First-principles data

crystal & case & method & remark & ground-state q$_{Bader}$(Ru) [e] & Bader charge of Ru with the core hole (hole charge included) [e] & initial-state Ru 3d5/2 CLS range over like atoms (max − min) [eV] \\
\hline
clean Ru(0001) surface & surface Ru atom (bonded to 9 Ru, and to Si and Cl of the adsorbate; 0.2 Å above the adsorbate-free surface's top heavy atom; one of 3 alike) beside reacted Si2Cl6 (split into ClSi (on Ru), 3 × Cl (on Ru) and Cl2Si (on Ru)), θ = 0.99 nm⁻² & r2SCAN on r2SCAN+rVV10 geometries & other products may be lower & -0.04 & -0.30 & 0.19 \\